Simulation summary

Sn-substituted HfO2 (monoclinic, P21/c) with a Sn cation fraction of 6.25%, polar-phase (001) in-plane lattice, ε∥ = 0%, this phase in its lowest-energy epitaxial orientation, single quasirandom Hf30Sn2O64 supercell
functional: r2SCAN
remark: not checked against measurements
energy relative to the polar Pca21 film: -46.6 meV per formula unit

HfO2 in the tetragonal P42/nmc structure with Nd replacing 6.25% of the cations, charge-balanced by vacancies on 1.56% of the O sites, polar-phase (001) in-plane lattice, ε∥ = -2%, this phase in its lowest-energy epitaxial orientation, single quasirandom Hf30Nd2O63 supercell
functional: LDA
remark: the same calculation in r2SCAN+rVV10 missed its lab check; the tetragonal cell is distorted, and is tetragonal only on average
energy relative to the polar Pca21 film: 19.4 meV per formula unit

tetragonal (P42/nmc) HfO2 with Ca on 6.25% of the cation sites and compensating vacancies on 3.12% of the O sites, clamped to the polar phase's (001) plane at +2% biaxial strain, in its own lowest orientation, one quasi-random Hf30Ca2O62 cell
functional: r2SCAN
remark: the same calculation in r2SCAN+rVV10 missed its lab check; the tetragonal cell is distorted, and is tetragonal only on average
energy relative to the polar Pca21 film: 6.3 meV per formula unit

tetragonal (P42/nmc) Hf0.5Zr0.5O2 with La on 12.5% of the cation sites and compensating vacancies on 3.12% of the O sites, clamped to the polar phase's (001) plane at +2% biaxial strain, in its own lowest orientation, one quasi-random Hf14Zr14La4O62 cell
functional: r2SCAN+rVV10
remark: this method missed its lab check; the polar phase is strongly distorted; the tetragonal cell is distorted, and is tetragonal only on average
energy relative to the polar Pca21 film: 0.0 meV per formula unit